Computed values

Within r2SCAN meta-GGA, orthorhombic Ti₅In (Amm2, #38) is found to have a length of lattice vector a of 4.790 Å, a length of lattice vector b of 2.970 Å, a cell parameter along the c axis of 15.14 Å, a density of 5.462 g/cm3, a nearest-neighbor distance averaged over all atoms of 2.872 Å and a minimum interatomic distance of 2.820 Å.
Within PET-MAD-S 1.6 (machine-learned potential), Ga substituting for In in chalcopyrite AgInSe2 (I-42d) (1 in 10) is found to have a ΔE_sub of -0.1 eV.